DFT results

[r2SCAN+rVV10] (100)-oriented anatase TiO2/SnO2 superlattice, 1 and 1 cation planes in turn, stress-free, space group Pmma, the ideal anatase cell's axes (remark: this method missed its lab check): ω_soft (E ∥ a) = 115 cm-1, soft-mode frequency ω_s in the b direction = 42 cm-1, soft-mode wavenumber along c = 404 cm-1, proportion of the ionic dielectric response along a arising from the soft phonon = 0.70, Δε_soft/ε_ion along b = 0.46, relative weight of the soft mode in the phonon part of the permittivity (E ∥ c) = 0.92
[LDA] SrTiO3-based perovskite alloy with 1 La on the Sr sublattice and 1 Al on the Ti sublattice per 4 formula units, lowest arrangement found, (110) film at 0% biaxial strain, space group P1, pseudocubic axes a ≤ b (remark: the same calculation in r2SCAN+rVV10 missed its lab check; for one orientation of the dopants; the cell is polar, so this may be a frozen ferroelectric's response; r2SCAN+rVV10 missed a lab check of how strain shifts anatase's soft mode; omits the quantum motion that keeps real SrTiO3 non-polar): ω_soft (E ∥ a) = 95 cm-1, soft-mode frequency ω_s in the b direction = 102 cm-1, soft-mode wavenumber along c = 180 cm-1, proportion of the ionic dielectric response along a arising from the soft phonon = 0.17, Δε_soft/ε_ion along b = 0.23, relative weight of the soft mode in the phonon part of the permittivity (E ∥ c) = 0.34
[LDA] rutile-type TiO2 with 1 substitutional Mg on the Ti sublattice and 1 vacancy on the O sublattice per 8-formula-unit cell, lowest arrangement found, (001) film at 0% biaxial strain, space group Cm, the ideal rutile cell's axes a ≤ b (remark: the same calculation in r2SCAN+rVV10 missed its lab check; the cell is polar, so this may be a frozen ferroelectric's response; r2SCAN+rVV10 missed a lab check of how strain shifts anatase's soft mode; undoped rutile TiO2 comes out much too soft): ω_soft (E ∥ a) = 91 cm-1, soft-mode frequency ω_s in the b direction = 91 cm-1, soft-mode wavenumber along c = 120 cm-1, proportion of the ionic dielectric response along a arising from the soft phonon = 0.12, Δε_soft/ε_ion along b = 0.12, relative weight of the soft mode in the phonon part of the permittivity (E ∥ c) = 0.11
[LDA] anatase TiO2 with 2 Sc for Ti and 1 Mo for Ti in 16 formula units, lowest arrangement found, stress-free, space group P-4m2, the ideal anatase cell's axes a ≤ b (remark: the same calculation in r2SCAN+rVV10 missed its lab check; the soft mode is very sensitive to the pseudopotentials): ω_soft (E ∥ a) = 84 cm-1, soft-mode frequency ω_s in the b direction = 84 cm-1, soft-mode wavenumber along c = 340 cm-1, proportion of the ionic dielectric response along a arising from the soft phonon = 0.14, Δε_soft/ε_ion along b = 0.14, relative weight of the soft mode in the phonon part of the permittivity (E ∥ c) = 0.53
[PBEsol] perovskite SrHfO3, (001) film at +1% biaxial strain, space group Pnma, pseudocubic axes a ≤ b (remark: the same calculation in r2SCAN+rVV10 missed its lab check; r2SCAN+rVV10 missed a lab check of how strain shifts anatase's soft mode): ω_soft (E ∥ a) = 122 cm-1, soft-mode frequency ω_s in the b direction = 122 cm-1, soft-mode wavenumber along c = 119 cm-1, proportion of the ionic dielectric response along a arising from the soft phonon = 0.18, Δε_soft/ε_ion along b = 0.18, relative weight of the soft mode in the phonon part of the permittivity (E ∥ c) = 0.29
[LDA] TiO2 (anatase, 8 f.u.) with Ga on 1 of the Ti sites and 1 Li in interstitial positions, lowest arrangement found, stress-free, space group P222, the ideal anatase cell's axes a ≤ b (remark: the same calculation in r2SCAN+rVV10 missed its lab check): ω_soft (E ∥ a) = 121 cm-1, soft-mode frequency ω_s in the b direction = 121 cm-1, soft-mode wavenumber along c = 73 cm-1, proportion of the ionic dielectric response along a arising from the soft phonon = 0.10, Δε_soft/ε_ion along b = 0.10, relative weight of the soft mode in the phonon part of the permittivity (E ∥ c) = 0.21
[PBEsol] (Sc, Nb) co-doped SrTiO3 perovskite (1 Sc and 1 Nb on Ti sites per 8 f.u.), lowest arrangement found, stress-free, space group P1, pseudocubic axes a ≤ b ≤ c (remark: the same calculation in r2SCAN+rVV10 missed its lab check; functionals give different space groups; the cell is polar, so this may be a frozen ferroelectric's response; omits the quantum motion that keeps real SrTiO3 non-polar): ω_soft (E ∥ a) = 40 cm-1, soft-mode frequency ω_s in the b direction = 40 cm-1, soft-mode wavenumber along c = 130 cm-1, proportion of the ionic dielectric response along a arising from the soft phonon = 0.18, Δε_soft/ε_ion along b = 0.17, relative weight of the soft mode in the phonon part of the permittivity (E ∥ c) = 0.14
[LDA] RbTaO3 perovskite, stress-free, space group Pm-3m, pseudocubic axes a ≤ b ≤ c (remark: the same calculation in r2SCAN+rVV10 missed its lab check; functionals disagree on whether it's polar; the soft mode is very sensitive to the pseudopotentials): ω_soft (E ∥ a) = 42 cm-1, soft-mode frequency ω_s in the b direction = 38 cm-1, soft-mode wavenumber along c = 38 cm-1, proportion of the ionic dielectric response along a arising from the soft phonon = 0.98, Δε_soft/ε_ion along b = 0.98, relative weight of the soft mode in the phonon part of the permittivity (E ∥ c) = 0.98
[r2SCAN+rVV10] TiO2:Al,Cl (rutile, 1 Al_Ti + 1 Cl_O in 8 f.u.), lowest arrangement found, stress-free, space group Cm, the ideal rutile cell's axes a ≤ b (remark: this method missed its lab check; the cell is polar, so this may be a frozen ferroelectric's response; undoped rutile TiO2 comes out much too soft): ω_soft (E ∥ a) = 72 cm-1, soft-mode frequency ω_s in the b direction = 72 cm-1, soft-mode wavenumber along c = 122 cm-1, proportion of the ionic dielectric response along a arising from the soft phonon = 0.24, Δε_soft/ε_ion along b = 0.24, relative weight of the soft mode in the phonon part of the permittivity (E ∥ c) = 0.22
[r2SCAN+rVV10] (110) MgO/BeO superlattice in the rock-salt structure, 2 and 1 cation planes in turn, stress-free, space group P21/m, pseudocubic axes a ≤ b (remark: this method missed its lab check): ω_soft (E ∥ a) = 407 cm-1, soft-mode frequency ω_s in the b direction = 407 cm-1, soft-mode wavenumber along c = 313 cm-1, proportion of the ionic dielectric response along a arising from the soft phonon = 0.31, Δε_soft/ε_ion along b = 0.31, relative weight of the soft mode in the phonon part of the permittivity (E ∥ c) = 0.17
[r2SCAN+rVV10] perovskite SrZrO3, (110) film at -2% biaxial strain, space group Pnma, pseudocubic axes a ≤ b (remark: this method missed its lab check; r2SCAN+rVV10 missed a lab check of how strain shifts anatase's soft mode): ω_soft (E ∥ a) = 158 cm-1, soft-mode frequency ω_s in the b direction = 158 cm-1, soft-mode wavenumber along c = 150 cm-1, proportion of the ionic dielectric response along a arising from the soft phonon = 0.12, Δε_soft/ε_ion along b = 0.12, relative weight of the soft mode in the phonon part of the permittivity (E ∥ c) = 0.25
[PBEsol] SrTiO3–CaZrO3 perovskite superlattice with (111) orientation, 2 and 2 cation planes in turn, stress-free, space group R3, pseudocubic axes a ≤ b ≤ c (remark: the same calculation in r2SCAN+rVV10 missed its lab check; the cell is polar, so this may be a frozen ferroelectric's response; omits the quantum motion that keeps real SrTiO3 non-polar): ω_soft (E ∥ a) = 187 cm-1, soft-mode frequency ω_s in the b direction = 216 cm-1, soft-mode wavenumber along c = 210 cm-1, proportion of the ionic dielectric response along a arising from the soft phonon = 0.10, Δε_soft/ε_ion along b = 0.10, relative weight of the soft mode in the phonon part of the permittivity (E ∥ c) = 0.14